Simulation summary

yttrium scandium oxide (Y3ScO) (Pm-3m) by HISS -> density of states within about 0.2 eV of the Fermi energy 1.071 states/eV per atom
Cd4Pd2GaAl (P-6m2) by r²SCAN -> density of states within about 0.2 eV of the Fermi energy 0.213 states/eV per atom
ordered TaW0.5Mo1.5 (P4/mmm) by HSE -> density of states within about 0.2 eV of the Fermi energy 0.383 states/eV per atom
barium scandium copper silicide (BaScCu2Si2) (P-3m1) by HSE -> density of states within about 0.2 eV of the Fermi energy 0.298 states/eV per atom
In2AsN (P4/mmm), at 4 GPa by TASK -> density of states within about 0.2 eV of the Fermi energy 0.356 states/eV per atom, ⟨v_F⟩ 5.168 10⁵ m/s
WPtCd intermetallic (P4/nmm), +3% biaxial strain in the (001) plane by r²SCAN -> density of states within about 0.2 eV of the Fermi energy 0.544 states/eV per atom, E_strained − E_unstrained 32.07 meV per atom, avg. in-plane stress (+ = tension) 8.689 GPa
Ti4SbN2S (P-6m2) by GGA-PBEsol -> density of states within about 0.2 eV of the Fermi energy 0.533 states/eV per atom, Voigt–Reuss–Hill shear modulus 87.93 GPa, isotropic Young's modulus in the Voigt–Reuss–Hill (VRH) scheme 226.0 GPa, elastic modulus C11 265.0 GPa, elastic modulus C12 124.9 GPa, elastic modulus C13 128.4 GPa
barium gold tin arsenide (Ba2Au2SnAs) (P-6m2) by HSE -> density of states within about 0.2 eV of the Fermi energy 0.461 states/eV per atom
Hf5Au intermetallic (P4/mmm) by LDA -> density of states within about 0.2 eV of the Fermi energy 1.077 states/eV per atom
V4CrFe intermetallic (P4/mmm), -1% biaxial strain in the (001) plane by WC -> density of states within about 0.2 eV of the Fermi energy 0.672 states/eV per atom
YCu intermetallic (P6_3/mmc), on the lattice of YPt by r²SCAN -> density of states within about 0.2 eV of the Fermi energy 1.099 states/eV per atom, ⟨v_F⟩ 3.229 10⁵ m/s, spin polarization around the Fermi energy 31.53 %, maximum spin magnetic moment on a single atom 0.129 μB
lutetium niobium germanide (LuNbGe4) (Amm2) by r2SCAN+SOC -> density of states within about 0.2 eV of the Fermi energy 0.218 states/eV per atom
lithium boride (Li2B) (R-3m) by GGA-PBEsol -> density of states within about 0.2 eV of the Fermi energy 0.261 states/eV per atom, direction-averaged ω_p 4.925 eV, intraband plasma frequency ω_p (E ∥ ab) 5.658 eV, intraband plasma energy for polarisation parallel to the c axis 2.957 eV, product of resistivity and electron mean free path, averaged over directions 14.53 10⁻¹⁶ Ω m², ρ_0λ within the basal plane 11.23 10⁻¹⁶ Ω m²
LaRuIn5 (P4/mmm) by WC -> density of states within about 0.2 eV of the Fermi energy 0.417 states/eV per atom
VMoIrCu intermetallic (Pmmm) by MS-PBEl -> density of states within about 0.2 eV of the Fermi energy 0.602 states/eV per atom, ⟨v_F⟩ 4.570 10⁵ m/s
ordered Hf0.75Ti0.25C (Pmmm) by GGA-PBEsol -> density of states within about 0.2 eV of the Fermi energy 0.147 states/eV per atom, Voigt–Reuss–Hill shear modulus 185.3 GPa, isotropic Young's modulus in the Voigt–Reuss–Hill (VRH) scheme 445.6 GPa, ν_H 0.203, longitudinal wave velocity of the polycrystalline aggregate 6.656 km/s, transverse acoustic velocity v_T in polycrystalline form 4.065 km/s
TaZr2Se6 (P-3m1) by HISS+SOC -> density of states within about 0.2 eV of the Fermi energy 0.268 states/eV per atom
Bi2Sc2AlN5 (R3m) by HSE -> density of states within about 0.2 eV of the Fermi energy 0.107 states/eV per atom
YScSn2 intermetallic (Amm2) by MS-B86bl -> density of states within about 0.2 eV of the Fermi energy 0.559 states/eV per atom, ⟨v_F⟩ 4.524 10⁵ m/s
Zn3MgS2Se2 (R3m) by GGA-PBEsol -> density of states within about 0.2 eV of the Fermi energy 0.120 states/eV per atom
Ti2W intermetallic (I4/mmm) by GGA-PBEsol -> density of states within about 0.2 eV of the Fermi energy 1.690 states/eV per atom, ⟨v_F⟩ 2.726 10⁵ m/s
Ni2GeSi (Pmc21) by LDA -> density of states within about 0.2 eV of the Fermi energy 0.249 states/eV per atom
MgYCuZn intermetallic (F-43m) by HSE -> density of states within about 0.2 eV of the Fermi energy 0.474 states/eV per atom, ⟨v_F⟩ 6.037 10⁵ m/s, Voigt–Reuss–Hill shear modulus 33.16 GPa, isotropic Young's modulus in the Voigt–Reuss–Hill (VRH) scheme 84.89 GPa, elastic modulus C11 98.67 GPa, elastic modulus C12 47.03 GPa
zirconium rhodium indium germanide (Zr3RhIn3Ge2) (P-62m) by MS-PBEl -> density of states within about 0.2 eV of the Fermi energy 0.835 states/eV per atom